ωB97X-D3(BJ) predicts that gaseous Sc(NH2)(NEtMe)2⁻ (doublet, anion of: amidobis(ethylmethylamido)scandium) has a Sc Hirshfeld charge of 0.12 e, a Hirshfeld charge of the amido ligand of -0.33 e, a Hirshfeld charge on each ethylmethylamido ligand of -0.39 e, a Hirshfeld spin on Sc of 0.85, a Hirshfeld-integrated spin density on the amide (NH2) ligand of 0.03 and a Hirshfeld spin population on each ethylmethylamido ligand of 0.05.

ωB97X-D3(BJ) gives gaseous ScCl3(PMe3)⁺ (doublet, cation of: trichloro(trimethylphosphine)scandium) a Sc Hirshfeld charge of 0.67 e, a Hirshfeld partial charge on each chlorine atom of -0.17 e, a Hirshfeld group charge on the Me3P ligand of 0.86 e, a Hirshfeld spin on Sc of 0.07, a Hirshfeld atomic spin population of each Cl of 0.06 and a spin population on PMe₃ (Hirshfeld) of 0.75.